{"compound": "Hf9PdZn3Pb", "space_group": "P63/mmc", "method": "r²SCAN+rVV10", "bulk elastic modulus [GPa]": 115}
{"compound": "CaSiTeO6", "space_group": "P-6c2, No. 188", "method": "DFT-r2SCAN", "formation enthalpy [eV per atom]": -2.3}
{"compound": "CsAl2Ti2F15", "space_group": "C2", "method": "DFT-r2SCAN", "formation enthalpy [eV per atom]": -3.7}
{"compound": "Ba5Ru2O9I2", "space_group": "P63/mmc", "system": "(0001) surface", "method": "r²SCAN+rVV10", "surface energy per unit area [J m⁻²]": 0.1}